amorphous InGaZnO4, Ga atom (bonded to 4 O; 3.46 Å from the defect) at an O vacancy (charge 0; the missing O was bonded to 1 In, 2 Ga and 1 Zn; nearest metals Ga at 1.5 Å, Ga at 1.7 Å, Zn at 2.2 Å, In at 2.4 Å and Ga at 3.5 Å)
functional: LAK on r2SCAN geometries
remark: such values missed their lab check; a learned potential made the glass
⁷¹Ga NMR quadrupolar coupling parameter C_Q: 17.8 MHz

a-Ga2O3, Ga atom (bonded to 4 O at 1.84 to 1.93 Å), pristine structure from quench run 4
functional: r2SCAN with semicore states
remark: such values missed their lab check; a learned potential made the glass
⁷¹Ga NMR quadrupolar coupling parameter C_Q: -20.0 MHz